First-principles data

| Crystal | Symmetry | Method | L* value | a* value | CIELAB yellow-blue coordinate b* | CIE 1976 a,b chroma |
|---|---|---|---|---|---|---|
| Sc6PTe3Se2 | C2/m | DFT-r2SCAN | 58 | 6 | 2 | 7 |
| YPd2Sn | P63/mmc | DFT-r2SCAN | 64 | 28 | -1 | 28 |